Computed values

compound; symmetry; case; theory; remark; result
short-circuited Mo(110)/wurtzite Al0.67Sc0.33N(0001)/Mo(110) capacitor; -; 8 cation planes thick, ordered alloy with zigzag chains of the rarer cation, bcc Mo strained to fit the film, abrupt single-domain model, with Hf in place of all the outermost cations at its top interface, polarized away from the top interface; TASK on r²SCAN+rVV10 geometries; not checked against measurements; top-interface n-type SBH change from its stoichiometric value -0.16 eV
amorphous GeO2; -; one NH3 molecule, at one cell's lowest site, centred 2.54 Å from the nearest atom of the undisturbed glass, closest contact H to O 1.79 Å, at rest; r²SCAN+rVV10; a learned potential made the glass; "net Bader charge on the molecule 0.19 e; longest intramolecular bond length 1.030 Å; maximum atomic displacement of the glass 0.50 Å; strain energy of the glass network 0.92 eV"
hydroxylated MgO(111) surface carrying 13.1 bridging OH groups per nm²; -; etch step *Mg + *OH + HCl(g) + H2O(g) → *Mg-Cl + H2O(g) + H2O(g) (HCl turning OH into H2O, with H2O as the proton's relay), cell area 0.91 nm²; r²SCAN+rVV10; "the saddle covers only a later part of the step; the saddle may be that of another motion; charges from the smooth valence density"; Bader effective charge of the reacting Cl atom at the reaction's saddle point -0.79 e
bimolecular gas-phase exchange PtF6 + Ga(CH3)3 → Pt(CH3)F5 + Ga(CH3)2F; -; -; ωB97X-D3(BJ); -; "Ga-F bond length in the second product (bond formed by the reaction) 1.78 Å; BO_Mayer(Ga–F) of the new bond in product 2 0.93; Hirshfeld partial charge q(Ga) in the second product 0.59 e"
amorphous indium gallium zinc oxide with an atomic ratio of In:Ga:Zn = 1:4:1; -; "O vacancy holding one H (charge 0; as H on metal; the missing O was bonded to 3 Ga; nearest metals Ga at 1.8 Å, Ga at 2.1 Å, Ga at 2.3 Å, Zn at 2.8 Å and Ga at 3.1 Å)"; LAK on r²SCAN geometries; "not checked against measurements; a learned potential made the glass; this form is never the stable one in HSE06"; "standard deviation of the complete electron paramagnetic resonance line shape from hyperfine coupling to indium, gallium and hydrogen nuclei 179.4 mT; second-moment width √M2 of the full In, Ga and H ESR hyperfine envelope omitting the nucleus with the largest share of M2 15.8 mT; spin participation number divided by the number of atoms in the cell (N ≈ 170) 0.020"
interstitial Co in amorphous SrTiO3; -; net charge +2, Fermi energy at midgap, cell average over ground-state sites; DD-PBE0 on r²SCAN geometries; "not checked against measurements; a learned potential made the glass"; E_sol (ref. free Co atom) -4.47 eV
Pt(111) (clean surface); -; "C atom (bonded to O and 2 C, and to Pt of the surface; C-O 1.36 Å, C-C 1.49 to 1.53 Å, C-surface Pt 2.11 Å) of intact adsorbed hexafluoroacetylacetone (enol), adsorbed at an areal density of 0.94/nm²"; RPBE ΔSCF on r²SCAN+rVV10 geometries; not checked against measurements; core-level C 1s binding-energy shift (relative to C bonded to O and 2 C in gaseous Hhfac, 1.23, 1.43 and 1.54 Å from its heavy neighbours, after adding the adsorbate-free surface's work function) -3.05 eV
TaN(001)/m-HfO2(001)/TaN(001) MIM structure; -; "Ta atom (bonded to 1 H at 1.91 Å, 5 N at 2.08 to 2.48 Å and 1 Ta at 2.84 Å; bonded to the added H; in the electrode's outer plane) at interstitial H (1.8 Å into the monoclinic HfO2(001) from the electrode's outer plane) in a stack"; PBEsol ΔSCF on r²SCAN geometries; "atoms' shifts narrowly missed their lab check; one small model of the interface; the stack has a lower, rebuilt form"; "Ta 4f core-level shift relative to the free TaF5 molecule (solid BE from EF, molecular BE from E_vac) -11.47 eV; EB(Ta 4f) − mean EB(Ta 4f, defect-free electrode interior) 0.04 eV; Ta 4f binding energy shift due to initial-state effects, relative to the line averaged over the electrode interior before the defect is introduced -0.03 eV; Ta 4f CLS, final-state part (ref. electrode interior mean, no defect) 0.07 eV"
a free-standing (111) film of 8 cation layers cut from rhombohedral (R3) HfO2; -; indexed on a 5.1 × 5.1 × 5.1 Å cell, bare, faces named by its polarization as cut; r²SCAN+rVV10; "not checked against measurements; the film left that phase as it relaxed, and what it became depends on the search"; "excess stress per surface in the direction of the 7.13 Å cell edge (positive values tensile) 0.88 N/m; excess stress per surface transverse to the 7.13 Å cell edge (positive values tensile) -4.57 N/m; per-face excess shear stress magnitude along the 7.13 Å cell vector 0.24 N/m"
initially bare α-Al2O3(1-102), after replacing 8.2 O per nm² by 2 F each; -; 1.22 nm² cell; r²SCAN+rVV10; a rebuilt layer, which a real surface needn't reach; "Q_Bader (mean) of added F bound to 2 Al -0.89 e; ⟨d(F–Al)⟩ for added F bonded to 2 Al 1.823 Å"
Rh(acac)(CO) + HBr → RhH(acac)Br(CO) (gas-phase oxidative addition); -; acac: acetylacetonate; ωB97X-D3(BJ); -; "Hirshfeld charge q_Rh in reactant 1 0.26 e; separation between the Br and H atoms of the second reactant's reacting bond 1.42 Å; Mayer bond order of the reacting Br-H bond in the second reactant 0.99; Hirshfeld charge of the bromine atom in the second reactant -0.10 e"
vanadium disilicide; P6_222, #180; C40-type structure, tensile axis [2-1-10], uniaxial stress state; DFT (r2SCAN); run without spin, though a magnetic state lies lower at the highest stress; "transverse strain along [0001] at 1% tensile strain -0.2 %; transverse strain along [0001] at 2.5% tensile strain -0.4 %; transverse strain along [0001] at 5% tensile strain -0.8 %; transverse strain along [0001] at 7.5% tensile strain -1.1 %; transverse strain along [0001] at 10% tensile strain -1.5 %; transverse strain along [0001] at 12.5% tensile strain -1.9 %"